Simulation summary

Compound & Case & Method & Remark & Bond dissociation energy at 0 K [eV] \\
\hline
gas-phase dissociation Pt(OH)(dmap) → Pt(OH) + dmap & dmap: 1-dimethylamino-2-propoxo & ωB97M-V//ωB97X-D3(BJ) & not checked against measurements & 4.06 \\
gas-phase dissociation SbCl3(NHMe2) → SbCl2(NHMe2) + Cl & - & r²SCAN-D4//ωB97X-D3(BJ) & not checked against measurements & 3.51 \\
gas-phase dissociation CoCp(CO)(py) → CoCp(CO) + pyridine & py: pyridine & B2GP-PLYP-D3(BJ)//ωB97X-D3(BJ) & not checked against measurements; the double hybrid and the other functionals disagree; a ground state's spin is unsure; spin-contaminated & -0.05 \\
gas-phase dissociation BH(iPr)2 → BH(iPr) + iPr & - & B2GP-PLYP-D3(BJ)//ωB97X-D3(BJ) & not checked against measurements & 4.05 \\
the gas-phase dissociation AlCl3(PMe3) → AlCl2(PMe3) + Cl & - & CCSD(T)//ωB97X-D3(BJ) & not checked against measurements & 5.30 \\
gas-phase dissociation Ti(MeCp)H3 → TiH3 + MeCp & - & r²SCAN-D4//ωB97X-D3(BJ) & not checked against measurements & 3.95 \\
the gas-phase dissociation GaCl2(NiPr2) → GaCl(NiPr2) + Cl & - & PBE0-D3(BJ)//ωB97X-D3(BJ) & not checked against measurements & 4.29 \\
gas-phase dissociation SbCl2(OtBu) → SbCl(OtBu) + Cl & - & PBE0-D3(BJ)//ωB97X-D3(BJ) & not checked against measurements & 3.49 \\
gas-phase SnF$_4$(OH$_2$) fragmenting into SnF$_3$(OH$_2$) and atomic fluorine & - & CCSD(T)//ωB97X-D3(BJ) & not checked against measurements & 4.87 \\
gas-phase dissociation Y(NH2)(OEt)2 → Y(OEt)2 + NH2 & - & r²SCAN-D4//ωB97X-D3(BJ) & not checked against measurements & 3.81 \\
gas-phase dissociation SeH(OSiMe3) → Se(OSiMe3) + H & - & ωB97M-V//ωB97X-D3(BJ) & not checked against measurements & 2.93 \\
gas-phase dissociation La(iPr-fmd)3 → La(iPr-fmd)2 + iPr-fmd & iPr-fmd: N,N'-diisopropylformamidinato & B2GP-PLYP-D3(BJ)//ωB97X-D3(BJ) & not checked against measurements & 5.26 \\
gas-phase dissociation Mg(OH)(hfac) → Mg(hfac) + OH & hfac: hexafluoroacetylacetonato & ωB97M-V//ωB97X-D3(BJ) & not checked against measurements & 4.88 \\
gas-phase dissociation La(NH2)(OEt)2 → La(OEt)2 + NH2 & - & B2GP-PLYP-D3(BJ)//ωB97X-D3(BJ) & not checked against measurements & 3.79 \\
gas-phase dissociation NbCl5(NHMe2) → NbCl4(NHMe2) + Cl & - & ωB97M-V//ωB97X-D3(BJ) & not checked against measurements & 2.73 \\
the gas-phase dissociation TeCl(NHtBu) → TeCl + NHtBu & - & ωB97M-V//ωB97X-D3(BJ) & not checked against measurements & 2.22 \\
the gas-phase dissociation AsMe2(OSiMe3) → AsMe2 + OSiMe3 & - & B2GP-PLYP-D3(BJ)//ωB97X-D3(BJ) & not checked against measurements & 3.83 \\
gas-phase dissociation GeH(OMe)3 → Ge(OMe)3 + H & - & CCSD(T)//ωB97X-D3(BJ) & not checked against measurements & 3.57 \\
the gas-phase dissociation Hf(NHMe)(NMe2)3 → Hf(NHMe)(NMe2)2 + NMe2 & - & ωB97M-V//ωB97X-D3(BJ) & not checked against measurements & 4.12 \\
gas-phase dissociation NbCl5(PMe3) → NbCl5 + PMe3 & - & PBE0-D3(BJ)//ωB97X-D3(BJ) & not checked against measurements & 1.40 \\
gas-phase dissociation AgCl(PMe3) → Ag(PMe3) + Cl & - & CCSD(T)//ωB97X-D3(BJ) & not checked against measurements & 4.53 \\
the gas-phase dissociation ScCp2(SiH3) → ScCp(SiH3) + Cp & - & r²SCAN-D4//ωB97X-D3(BJ) & not checked against measurements & 4.41 \\
gas-phase dissociation Ni(CO)2(NCMe) → Ni(CO)2 + MeCN & NCMe: acetonitrile & CCSD(T)//ωB97X-D3(BJ) & not checked against measurements; some of this molecule's thresholds have a large triples correction & 1.11 \\
gas-phase dissociation VO(OEt)3 → V(OEt)3 + O & - & r²SCAN-D4//ωB97X-D3(BJ) & not checked against measurements & 6.83 \\
gas-phase dissociation Mg(tBu)2 → Mg(tBu) + tBu & - & B2GP-PLYP-D3(BJ)//ωB97X-D3(BJ) & not checked against measurements & 1.90 \\
gas-phase dissociation Al(OEt)3 → Al(OEt)2 + OEt & - & CCSD(T)//ωB97X-D3(BJ) & not checked against measurements; a structure keeps a stray imaginary mode & 4.98 \\
gas-phase dissociation GeMe3(NiPr2) → GeMe2(NiPr2) + CH3 & - & PBE0-D3(BJ)//ωB97X-D3(BJ) & not checked against measurements & 3.15 \\
gas-phase dissociation Sc(NH2)(OEt)2 → Sc(NH2)(OEt) + OEt & - & ωB97M-V//ωB97X-D3(BJ) & not checked against measurements; a structure keeps a stray imaginary mode & 4.97 \\
the gas-phase dissociation LaPhCl2 → LaPhCl + Cl & - & r²SCAN-D4//ωB97X-D3(BJ) & not checked against measurements & 5.30 \\
gas-phase dissociation NbCl4(NEtMe) → NbCl4 + NEtMe & - & PBE0-D3(BJ)//ωB97X-D3(BJ) & not checked against measurements & 2.42 \\
gas-phase dissociation MoCl3(NCMe) → MoCl3 + MeCN & NCMe: acetonitrile & CCSD(T)//ωB97X-D3(BJ) & not checked against measurements & 0.75 \\
gas-phase dissociation MgCpCl → MgCp + Cl & - & PBE0-D3(BJ)//ωB97X-D3(BJ) & not checked against measurements & 4.77 \\